Simulation summary

Calculations on a single Ir atom adsorbed on Ir(211) with 3.7 preadsorbed O atoms per nm² (1.09 nm² cell) with rev-vdW-DF2 (remark: this method missed its lab check on clean surfaces) yield a formation energy with solid elemental Ir as reference of 0.72 eV and a weakening of adsorption relative to the clean surface (positive if weaker) of 0.20 eV.